First-principles data

Formula & Symmetry & System & Method & Frequency of the lowest Γ-point optical mode (negative values denote imaginary frequencies) [1/cm] \\
\hline
InAlPAs & Pmm2, no. 25 & at a pressure of 0.5 GPa & PBE & 79.22 \\